compound; space group; system; functional; remark; result
Ti2Cu2Na4S7Cl; P3m1; pair in the far arrangement; PBEsol; doubtful: the cells may differ in a second way, such as a distortion that only some of them made, so their differences needn't come from the stated change; pair interaction energy (negative = attractive) -1.847 eV
zirconium nitride (ZrN); -; (10-10) film, thickness t ≈ 8 Å; PBE; -; work function 3.4 eV